First-principles data

According to GGA-PBEsol, the band of the Ge-N stretch of N bonded to two C and Ge (mixed with the symmetric N-C stretch of CH3 bonded to N; one mode per cell) at the reacting site after the step Ge-H* + SiMe3(NMe2) → Ge-NMe2* + SiHMe3 on H-terminated Ge(100)-(2×1) (one H per dimer atom) (1.3 nm² supercell) (remark: not checked against measurements; the product may have lower forms) has an out-of-plane IR intensity per cell of 6.5 km/mol. According to GGA-PBEsol, the band of the symmetric C-H stretch of CH3 bonded to C (one mode per cell) at the reacting site after the step Hf-O-H* + ZnEt2 → Hf-O-ZnEt* + C2H6 (earlier: HfCl4 binds at O-H and loses Cl as HCl, then H2O replaces the grafted group's Cl with OH, releasing HCl (three times)) on α-cristobalite SiO2(101) surface with 4.9 single silanol groups per nm² (1.6 nm² supercell) (remark: not checked against measurements; another conformer than in r2SCAN+rVV10; the product may have lower forms; rough, from few k-points) has a per-cell infrared absorption intensity summed over x and y in the surface plane of 65 km/mol.